DFT results

Formula; Case; Theory; Average in-plane Young's modulus of the sheet [N/m]
BN; sheet; rSCAN; 292.9
TiSeTe; sheet; DFT-PBEsol; 15.84
WSSe; sheet; DFT-PBE; 128.9
MoSSe; isolated sheet; DFT-PBE; 112.8